Computed values

1. AgNCO (No. 63), (010) biaxial strain, ε = +0.8%: RS-DDH theoretical min. direct gap 4.268 eV
2. Li$_2$AgBiBr$_6$ (No. 146), (0001) biaxial strain, ε = +3%: DFT-r2SCAN theoretical min. direct gap 3.202 eV
3. Zn$_2$SnSiAs$_4$ (No. 121), (001) biaxial strain, ε = +0.8%: DFT-r2SCAN theoretical min. direct gap 0.348 eV
4. CuAgGe$_2$N$_2$O$_2$ (No. 6): DFT-HSE06 theoretical min. direct gap 2.805 eV
5. GeSi$_3$ (No. 115): DFT-r2SCAN theoretical min. direct gap 0.829 eV
6. AgC2N3 (Pnma): DFT-PBEsol theoretical min. direct gap 3.522 eV
7. Cd$_2$Pb$_2$SSe$_2$Te (No. 38): DFT-HSE06 theoretical min. direct gap 1.469 eV
8. InPO$_4$ (indium phosphate) (No. 82), constrained to the GaPO$_4$ lattice: DFT-r2SCAN theoretical min. direct gap 4.640 eV
9. Hf2ZrS2Se4 (C2/m), -3% biaxial strain in the (001) plane, other dimensions held: DD-RSH-CAM theoretical min. direct gap 1.218 eV
10. FrRb$_2$TaO$_4$ (No. 121): DD-PBE0 theoretical min. direct gap 6.590 eV
11. Cu2CdTiS4 (I-42m): DFT-PBEsol theoretical min. direct gap 0.814 eV
12. Sr$_6$Cu$_2$AuBi$_3$ (No. 71): DFT-PBEsol (remark: doubtful: the gap is so narrow that the bands may be crossed or inverted) theoretical min. direct gap 0.235 eV
13. stannite Cu2CdSnSe4 (I-42m), +4.5% uniaxial strain along [001]: HSEsol theoretical min. direct gap 0.628 eV, strain energy E$_s$ 6.371 meV per atom, tension-positive uniaxial stress 2.014 GPa [experiment: unstrained Cu2CdSnSe4 (I-42m): band gap 0.9 eV]
14. SnC (tin carbide) (No. 136), under uniaxial strain of +1% in the [001] direction, other dimensions fixed: DFT-HSE06 (remark: doubtful: the pseudopotential, basis or grid may have caused an error) theoretical min. direct gap 2.456 eV
15. Pb$_6$SSe$_5$ (No. 12), (100) biaxial strain, ε = -0.5%: HISS theoretical min. direct gap 0.878 eV, strain energy E$_s$ 0.370 meV per atom, direction-averaged in-plane stress σ$_{ip}$ (positive for tension) -0.416 GPa
16. CaGa$_2$Te$_4$ (No. 111): AK13 theoretical min. direct gap 1.725 eV